First-principles data

* In2Ga4PSb3As2 (No. 6): PBE average distance from As to its 4 nearest neighbors 2.595 angstrom, average distance from Sb to its 4 nearest neighbors 2.711 angstrom
* In4Ga2Al2Sb5As3 (Pm): LDA average distance from As to its 4 nearest neighbors 2.557 angstrom, average distance from Sb to its 4 nearest neighbors 2.709 angstrom
* Al6As3PSb2 (C2): PBEsol average distance from As to its 4 nearest neighbors 2.482 angstrom, average distance from P to its 4 nearest neighbors 2.412 angstrom
* In2Ga3As5 (C2): PBEsol average distance from As to its 4 nearest neighbors 2.525 angstrom
* In4Al4P4SbAs3 (No. 8): PBEsol average distance from As to its 4 nearest neighbors 2.542 angstrom, average distance from Sb to its 4 nearest neighbors 2.646 angstrom
* In2GaAlAs4 (No. 8): PBEsol average distance from As to its 4 nearest neighbors 2.545 angstrom
* InGa2Al3As5P (Cm): PBEsol average distance from As to its 4 nearest neighbors 2.485 angstrom, average distance from P to its 4 nearest neighbors 2.393 angstrom
* GaAl3PSb2As (No. 6): r2SCAN average distance from As to its 4 nearest neighbors 2.473 angstrom, average distance from Sb to its 4 nearest neighbors 2.644 angstrom
* In5GaSbAs5 (No. 8): r2SCAN average distance from As to its 4 nearest neighbors 2.622 angstrom, average distance from Sb to its 4 nearest neighbors 2.787 angstrom
* In3GaAs4 (No. 6): PBEsol average distance from As to its 4 nearest neighbors 2.593 angstrom
* In6Ga6P9SbAs2 (Pm): PBEsol average distance from As to its 4 nearest neighbors 2.540 angstrom, average distance from Sb to its 4 nearest neighbors 2.663 angstrom
* In3Ga3As4PSb (No. 6): PBE average distance from As to its 4 nearest neighbors 2.597 angstrom, average distance from P to its 4 nearest neighbors 2.537 angstrom
* Zn2Sn2As3P (No. 5): r2SCAN average distance from As to its 4 nearest neighbors 2.542 angstrom, average distance from P to its 4 nearest neighbors 2.459 angstrom
* Cd2Ag2AsPO8 (No. 38): PBEsol average distance from As to its 4 nearest neighbors 1.719 angstrom
* Al6P2SbAs3 (Cm): r2SCAN average distance from As to its 4 nearest neighbors 2.465 angstrom, average distance from Sb to its 4 nearest neighbors 2.601 angstrom
* Zn2Sn2AsP3 (No. 5): r2SCAN average distance from As to its 4 nearest neighbors 2.533 angstrom, average distance from P to its 4 nearest neighbors 2.455 angstrom
* Na2H8AsPO10 (No. 6): PBEsol average distance from As to its 4 nearest neighbors 1.717 angstrom, average distance from P to its 4 nearest neighbors 1.556 angstrom
* In2GaAlAs3P (No. 8): PBEsol average distance from As to its 4 nearest neighbors 2.529 angstrom, average distance from P to its 4 nearest neighbors 2.500 angstrom
* B2NAs (No. 8): PBEsol average distance from As to its 4 nearest neighbors 1.999 angstrom
* Al4As2PSb (Cm): PBE average distance from As to its 4 nearest neighbors 2.494 angstrom, average distance from P to its 4 nearest neighbors 2.436 angstrom
* InGa3Sb3As (Amm2): PBE average distance from As to its 4 nearest neighbors 2.609 angstrom
* SbAsNb2O8 (No. 6): PBE+D3(BJ) average distance from As to its 4 nearest neighbors 1.960 angstrom, average distance from Sb to its 4 nearest neighbors 2.145 angstrom
* Ga2Al2AsP3 (Pm): PBEsol average distance from As to its 4 nearest neighbors 2.434 angstrom, average distance from P to its 4 nearest neighbors 2.369 angstrom
* In4Ga2Al2Sb3As5 (No. 38): PBEsol average distance from As to its 4 nearest neighbors 2.574 angstrom
* Al6Sb4AsP (No. 21): PBE average distance from As to its 4 nearest neighbors 2.549 angstrom
* InGa3AsPSb2 (No. 8): PBEsol average distance from As to its 4 nearest neighbors 2.527 angstrom, average distance from P to its 4 nearest neighbors 2.468 angstrom
* Ga4AlAsP2Sb2 (No. 8): PBE average distance from As to its 4 nearest neighbors 2.504 angstrom, average distance from P to its 4 nearest neighbors 2.425 angstrom
* CsH2AsO4 (caesium dihydrogen arsenate) (No. 11): r2SCAN average distance from As to its 4 nearest neighbors 1.693 angstrom
* Ga2Al4As3Sb3 (No. 6): PBEsol average distance from As to its 4 nearest neighbors 2.500 angstrom
* In2GaAl3As6 (No. 8): r2SCAN average distance from As to its 4 nearest neighbors 2.520 angstrom
* In6P4SbAs (No. 5): PBE average distance from As to its 4 nearest neighbors 2.682 angstrom, average distance from Sb to its 4 nearest neighbors 2.799 angstrom
* Ga3Al3As2P4 (No. 8): PBEsol average distance from As to its 4 nearest neighbors 2.432 angstrom, average distance from P to its 4 nearest neighbors 2.374 angstrom